CuNCO in Cm / r²SCAN+rVV10 / density 3.510 g/cm³ / mean distance to the nearest neighbour 1.370 Å / lattice constant b 11.27 Å / lattice constant c 5.583 Å / β of the conventional cell 92.35 ° / mean distance from the Cu site to its first shell of neighbours 1.940 Å
TaCoAg in Cmcm, -0.8% uniaxial strain along [010] / DFT-PBEsol / density of states within about 0.2 eV of the Fermi level 0.658 states/eV per atom / energy relative to the unstrained cell 0.592 meV/atom / uniaxial stress, positive in tension -1.408 GPa
CI3F in Pnma, at 6 GPa / HSE06+D3 / lattice constant a 7.841 Å / lattice constant b 9.817 Å / lattice constant c 6.382 Å / density 5.567 g/cm³ / mean distance to the nearest neighbour 1.817 Å / mean distance from the I site to its first shell of neighbours 2.116 Å
Pd<sub>2</sub>Se<sub>3</sub> in R-3m / r²SCAN+rVV10 / volume 18.9 Å³/atom
Pt<sub>2</sub>Ni<sub>3</sub>Pb<sub>4</sub> in P3m1, -2.25% biaxial strain in the (0001) plane / DFT-PBEsol / volume 18.2 Å³/atom
γ-nitrogen (N) / OFR2 (remark: doubtful: it includes the strain energy of another functional's geometry) / energy relative to the P63/mmc structure -8.65 meV/atom
kesterite CdCu<sub>2</sub>GeSe<sub>4</sub>, on the lattice of MgCu2GeSe4 / SOGGA / reflectance at 589 nm 26.59 % / refractive index at 589 nm 2.877 / extinction coefficient at 589 nm 0.803 / refractive index at 193 nm 1.957 / extinction coefficient at 193 nm 2.064
C<sub>6</sub>H<sub>6</sub>N<sub>2</sub>O<sub>2</sub>Te in P-1, -1% biaxial strain in the (001) plane / rVV10 / calculated band gap 1.98 eV